DFT results

r2SCAN meta-GGA gives Na2PbF2I4 (space group I4/mmm) a volume per atom of 31 A^3/atom.

PET-OMAD-S (machine-learned potential) gives tetragonal Hf3Ge2 (space group P4/mbm) a volume per atom of 18 A^3/atom.

DFT (PBEsol) gives monoclinic AuAsSe (space group P21/m) a volume per atom of 20 A^3/atom.

DFT (PBEsol) gives orthorhombic Cu5Zn2Ni (space group Pmmm) a volume per atom of 12 A^3/atom.

DFT (PBEsol) predicts that rhombohedral InGa2B2Bi5 (space group R3m) ((0001)-plane biaxial strain: +2.4%) has a volume per atom of 29 A^3/atom.

SevenNet-l3i5 (machine-learned potential) predicts that La2Pt3ZnSn4 (space group P-4m2) (-1.5% biaxial strain in the (001) plane) has a volume per atom of 23 A^3/atom.

SevenNet-0 (machine-learned potential) gives YZrNO2 (space group I212121) (at 4 GPa) a volume per atom of 13 A^3/atom.

r2SCAN meta-GGA gives cubic CdNi7 (space group Fm-3m) (remark: doubtful) a volume per atom of 12 A^3/atom.

r2SCAN meta-GGA gives tetragonal Cd2RbCsSbAs (space group P4mm) a volume per atom of 33 A^3/atom.

r2SCAN meta-GGA predicts that orthorhombic Ti4Bi2NaCsO12 (space group Amm2) ((001)-plane biaxial strain: -1%) has a volume per atom of 14 A^3/atom.

DFT-LDA predicts that trigonal VW2S5Te (space group P3m1) (remark: doubtful) has a volume per atom of 18 A^3/atom.

vdW-DF-cx gives orthorhombic zinc silicon nitride (space group Pna21) a volume per atom of 10 A^3/atom.